DFT results

iron gallium germanide (Fe5Ga3Ge2) (P4/mmm) was studied in r2SCAN, where its volume equals 13 Å³ per atom.

Within r2SCAN, the (100) surface plane of hafnium antimonide (HfSb) (P213) is found to have a work function of 4.0 eV.

Within PBE0, barium strontium dysprosium oxide (BaSrDy4O8) (Pmc21) is found to have a density of 7.89 g/cm³ and an energy above competing phases of 4 meV/atom.

silver gallium telluride (Ag2GaTe3) (Imm2) (temperature: 300) was studied in r²SCAN+rVV10 (remark: without scattering by electrons; metallic, and in good metals electrons carry most of the heat; the lattice part leaves out scattering by electrons, so may be too high), where its lattice thermal conductivity in its best direction at 300 K by the Boltzmann equation in r2SCAN equals 1.59 W/(m K), its mean lattice thermal conductivity with one isotope of each element at 300 K by the Boltzmann equation in r2SCAN equals 1.49 W/(m K), its lattice thermal conductivity along a at 300 K by the Boltzmann equation in r2SCAN equals 1.48 W/(m K), its lattice thermal conductivity along b at 300 K by the Boltzmann equation in r2SCAN equals 1.37 W/(m K) and its lattice thermal conductivity along c at 300 K by the Boltzmann equation in r2SCAN equals 1.59 W/(m K).

scandium titanium nitride (ScTi4N5) (C2/m) (spin-orbit: if heavy) was studied in r2SCAN, where its logarithmic mean energy of the phonons that couple in r2SCAN, with any correction for spin-orbit coupling equals 33.4 meV, its London penetration depth without defects in r2SCAN, with any correction for spin-orbit coupling equals 47 nm, its coherence length without defects in r2SCAN, with any correction for spin-orbit coupling equals 79 nm, its spread of the superconducting gap over the Fermi surface in r2SCAN, with any correction for spin-orbit coupling equals 51 % and its product of λ and the phonons' mean square energy in r2SCAN, with any correction for spin-orbit coupling equals 1057 meV².

Within HSE06, La3ErO6 (R-3) (remark: 4f levels left out) is found to have a calculated least direct gap of 5.40 eV and a calculated band gap with spin-orbit coupling of 5.37 eV.

Within PBEsol, HoNiCu4 (P-6m2) is found to have a formation energy of -0.2 eV per atom.

Within r2SCAN, potassium niobium oxide (K2Nb5O9) (P4/mmm) is found to have a formation energy of -2.6 eV per atom.

Within HSE06, magnesium metagermanate ilmenite (temperature: 300) is found to have a lattice thermal conductivity along c at 300 K by the Boltzmann equation in HSE06 of 13.96 W/(m K).

barium silver bismuth selenide (BaAgBiSe3) (Cmcm) was studied in HSE06, where its calculated band gap equals 1.8 eV.

Within HSE06, AgCd2AlSe4 (Pmn21) is found to have a volume of 27 Å³ per atom.

calcium ruthenium oxide (Ca3Ru2O9) (P-1) was studied in r2SCAN, where its calculated Kane energy of the transition across the least direct gap equals 0.01 eV.